Simulation summary

## N(CH3)2 adsorbed on Mo(321) precovered with 7.2 C per nm², 1.67 nm² cell
rev-vdW-DF2 results
remark: the surface itself rearranges
d_min(N–Mo), adsorbate N to surface Mo: 2.09 angstrom
intramolecular C–H bond length of the adsorbed species: 1.10 angstrom
intramolecular C–N bond length of the adsorbed species: 1.48 angstrom